Simulation summary

r2SCAN+rVV10 run on Al_Si at the coincidence-site interface between C54 TiSi2(001) and bilayer graphene, most stable site, one solute atom per 0.59 nm², matched at 1:4 surface cells, rotated by 0.1°, graphene strained by -2.8% and -3.4%, with a the shortest axis and c the longest (remark: an idealized interface, with no sites tried inside the graphene) finished: shortest Al-Si distance from the solute = 2.50 Å, shortest Al-Ti distance from the solute = 2.73 Å, Q_Bader(Al solute) = 1.17 e, Voronoi cell volume of the Al solute = 18.4 Å³